First-principles data

With HSE06, we obtain for Ba6NO3F2 (010) (space group C2/m, no. 12) (17.6 Å thick) an electronic density of states near the Fermi level (within about 0.2 eV) of 0.245 states/eV per atom.
Calculations on GeS2 (space group Fdd2, no. 43) with MACE-MPA-0 (machine-learned potential) yield a formation energy of -0.34 eV atom⁻¹. In experiments on GeS2 (phase not stated), the formation enthalpy is -125.4 kJ/mol (298 K).
Calculations on Li3ClI2 (100) (space group Imm2, no. 44) (4.3 Å thick) with r²SCAN yield an EA of 1.59 eV.
With PBEsol, we obtain for a substitutional palladium impurity at the copper site in 3R-AlCuO2 (1 out of 16) a substitutional energy of 0.75 eV.
Calculations on WNb2S6 (space group C2/m, no. 12) with r2SCAN+rVV10+SOC (remark: doubtful: it includes the strain energy of another functional's geometry) yield a formation energy of -1.08 eV atom⁻¹.
With HSE06, we obtain for a substitutional tantalum impurity at the zirconium site in Ga3NbZr4 (space group I4/mcm, no. 140) (x_Ta = 6.25%) an electronic density of states near the Fermi level (within about 0.4 eV) of 0.716 states/eV per atom.
Calculations on a neutral O vacancy in CuCr2O4 (space group Fd-3m) (28-atom cell) with r²SCAN yield an average outward breathing displacement of the defect's nearest neighbours of 0.138 angstrom and a greatest distance moved by any host atom of 0.362 angstrom.
With PBEsol, we obtain for Zr2Si (10-10) (space group P-62m, no. 189) (6.3 Å thick) a surface energy of 2.22 J/m2.